Computed values

compound & system & functional & result \\
\hline
gaseous GeMeF2 & name: difluoro(methyl)germanium & ωB97M-V//ωB97X-D3(BJ) & Ge 4p contribution to the hole orbital after ionisation without geometry relaxation 37 %; Ge 4s contribution to the hole orbital after ionisation without geometry relaxation 23 %; F 2p contribution to the hole orbital after ionisation without geometry relaxation 15 %; C 2p contribution to the hole orbital after ionisation without geometry relaxation 15 %; contribution from outside the free atoms' occupied shells to the orbital emptied by vertical ionisation 5 %; r$_{rms}$ of the orbital vacated on vertical ionisation 1.7 angstrom \\
gaseous Ge(CF3) & name: (trifluoromethyl)germanium & ωB97M-V//ωB97X-D3(BJ) & Ge 4p contribution to the hole orbital after ionisation without geometry relaxation 92 %; contribution from outside the free atoms' occupied shells to the orbital emptied by vertical ionisation 4 %; r$_{rms}$ of the orbital vacated on vertical ionisation 1.6 angstrom \\
gaseous GeH2Br & name: bromogermyl radical & ωB97M-V//ωB97X-D3(BJ) & Ge 4p contribution to the hole orbital after ionisation without geometry relaxation 56 %; Br 4p contribution to the hole orbital after ionisation without geometry relaxation 18 %; Ge 4s contribution to the hole orbital after ionisation without geometry relaxation 12 %; H 1s contribution to the hole orbital after ionisation without geometry relaxation 10 %; r$_{rms}$ of the orbital vacated on vertical ionisation 1.8 angstrom \\
gaseous GeH2(iBu) & name: dihydrido(isobutyl)germanium & ωB97M-V//ωB97X-D3(BJ) & Ge 4p contribution to the hole orbital after ionisation without geometry relaxation 72 %; Ge 4s contribution to the hole orbital after ionisation without geometry relaxation 9 %; H 1s contribution to the hole orbital after ionisation without geometry relaxation 9 %; C 2p contribution to the hole orbital after ionisation without geometry relaxation 7 %; r$_{rms}$ of the orbital vacated on vertical ionisation 1.7 angstrom \\
gaseous Ta(GeH3)Cl4 & name: tetrachloro(germyl)tantalum & ωB97M-V//ωB97X-D3(BJ) & Ge 4p contribution to the hole orbital after ionisation without geometry relaxation 33 %; Ta 5d contribution to the hole orbital after ionisation without geometry relaxation 26 %; Cl 3p contribution to the hole orbital after ionisation without geometry relaxation 22 %; H 1s contribution to the hole orbital after ionisation without geometry relaxation 8 %; contribution from outside the free atoms' occupied shells to the orbital emptied by vertical ionisation 5 %; r$_{rms}$ of the orbital vacated on vertical ionisation 2.0 angstrom \\
gaseous Ge(hmds) & name: (bis(trimethylsilyl)amido)germanium & ωB97M-V//ωB97X-D3(BJ) & Ge 4p contribution to the hole orbital after ionisation without geometry relaxation 92 %; r$_{rms}$ of the orbital vacated on vertical ionisation 1.8 angstrom \\
gaseous GeMeCl & name: chloro(methyl)germanium & ωB97M-V//ωB97X-D3(BJ) & Ge 4p contribution to the hole orbital after ionisation without geometry relaxation 33 %; C 2p contribution to the hole orbital after ionisation without geometry relaxation 22 %; Ge 4s contribution to the hole orbital after ionisation without geometry relaxation 20 %; Cl 3p contribution to the hole orbital after ionisation without geometry relaxation 17 %; r$_{rms}$ of the orbital vacated on vertical ionisation 1.9 angstrom \\
gaseous GeH2(SMe2) & name: (dimethyl sulfide)dihydridogermanium & ωB97M-V//ωB97X-D3(BJ) & Ge 4p contribution to the hole orbital after ionisation without geometry relaxation 58 %; Ge 4s contribution to the hole orbital after ionisation without geometry relaxation 22 %; H 1s contribution to the hole orbital after ionisation without geometry relaxation 14 %; r$_{rms}$ of the orbital vacated on vertical ionisation 1.8 angstrom \\
gaseous Si(GeH3)F3 & name: trifluoro(germyl)silane & ωB97M-V//ωB97X-D3(BJ) & Ge 4p contribution to the hole orbital after ionisation without geometry relaxation 40 %; F 2p contribution to the hole orbital after ionisation without geometry relaxation 21 %; H 1s contribution to the hole orbital after ionisation without geometry relaxation 12 %; Si 3s contribution to the hole orbital after ionisation without geometry relaxation 10 %; Si 3p contribution to the hole orbital after ionisation without geometry relaxation 10 %; contribution from outside the free atoms' occupied shells to the orbital emptied by vertical ionisation 7 % \\
gaseous Ti(GeH3)Cl3 & name: trichloro(germyl)titanium & ωB97M-V//ωB97X-D3(BJ) & Ge 4p contribution to the hole orbital after ionisation without geometry relaxation 41 %; Ti 3d contribution to the hole orbital after ionisation without geometry relaxation 39 %; H 1s contribution to the hole orbital after ionisation without geometry relaxation 9 %; Ti 4s contribution to the hole orbital after ionisation without geometry relaxation 5 %; contribution from outside the free atoms' occupied shells to the orbital emptied by vertical ionisation 5 %; r$_{rms}$ of the orbital vacated on vertical ionisation 1.7 angstrom \\
gaseous Zr(GeH3)Cl3 & name: trichloro(germyl)zirconium & ωB97M-V//ωB97X-D3(BJ) & Ge 4p contribution to the hole orbital after ionisation without geometry relaxation 51 %; Zr 4d contribution to the hole orbital after ionisation without geometry relaxation 24 %; H 1s contribution to the hole orbital after ionisation without geometry relaxation 11 %; Zr 5s contribution to the hole orbital after ionisation without geometry relaxation 6 %; contribution from outside the free atoms' occupied shells to the orbital emptied by vertical ionisation 6 %; r$_{rms}$ of the orbital vacated on vertical ionisation 1.7 angstrom \\